Computed values

compound  method  electron effective mass for density of states calculations [m_0]  minimum directional electron effective mass [m_0]  electron effective mass in the heaviest direction [m_0]  splitting between the lowest and next conduction bands at the conduction band minimum [eV]  valence-band DOS effective mass [m_0]  minimum eigenvalue of the hole effective-mass tensor [m_0]
chalcopyrite AgAlS<sub>2</sub>  r²SCAN  0.25  0.25  0.25  0.70  6.30  1.87